Computed values

Compound, Space group, System, Theory, Result, experiment
Tl12SeI11, Imm2, -, r2SCAN+rVV10, lattice constant a 10.38 Å; unit-cell parameter b 13.34 Å; cell length c 12.89 Å, -
Cs2Nb2I3Br3, Amm2, "point defect Se_I (5-fold site), 1 out of 9", LDA, lattice constant a 5.811 Å; unit-cell parameter b 7.859 Å; cell length c 13.91 Å; ⟨d⟩ from the doped site to its 2 NNs 2.587 Å; volume change per atom -1.914 %, -
MgCdZn2S4, P3m1, -, PBEsol, lattice constant a 3.912 Å; cell length c 12.89 Å; density ρ 3.847 g/cm3; average distance from each atom to its closest neighbor 2.362 Å; shortest interatomic contact 2.315 Å, -
Ti2CSn MAX phase, P63/mmc, -, PBE, lattice constant a 3.174 Å; cell length c 13.80 Å, "a = 3.163, c = 13.679 Å (211 MAX phase)"
SrLaCuO4, I4mm, -, LDA, lattice constant a 3.783 Å; cell length c 12.18 Å; density ρ 6.744 g/cm3; average distance from each atom to its closest neighbor 2.067 Å; shortest interatomic contact 1.894 Å, -
ordered In0.5Ga0.5S, P63mc, -, r2SCAN+D3(BJ), lattice constant a 3.712 Å; cell length c 15.97 Å, -
ordered InP0.5Sb0.5, P-4m2, -, LDA, lattice constant a 4.353 Å; cell length c 12.26 Å, -
nitratine (sodium nitrate), -, -, PBE, lattice constant a 5.164 Å; cell length c 17.02 Å, "a = 5.07, c = 16.829 Å (nitratite)"
ordered Hf0.75Zr0.25N, Pm-3m, -, PBEsol, lattice constant a 4.506 Å; density ρ 12.39 g/cm3; average distance from each atom to its closest neighbor 2.253 Å; average nearest-neighbor distance around Zr (CN = 6) 2.253 Å, -
In2Al3P4As, R3m, -, r²SCAN, lattice constant a 4.019 Å; cell length c 49.23 Å, -
HfSnS2Se2, Pm, -, PBE+D3(BJ), lattice constant a 5.973 Å; unit-cell parameter b 3.675 Å; cell length c 6.534 Å, -
GeSb2Se2Te2, R-3m, -, r²SCAN, lattice constant a 4.153 Å; cell length c 38.36 Å, -